Calculated properties

Q: What does rev-vdW-DF2 give for the reaction HfCp2* → Hf(Cp)* + (Cp)* on Si-terminated HfSi(210) (axes b < c < a) (remark: DFT didn't follow the whole path)?
A: The TS Hf···C distance (bond cleavage) is 2.90 Å, the TS imaginary mode frequency with a frozen slab (absolute value) is 76 cm⁻¹, the net atomic Bader charges summed over the adsorbate in the transition state is 0.09 e and the ΔZPE‡ (forward) is -0.04 eV.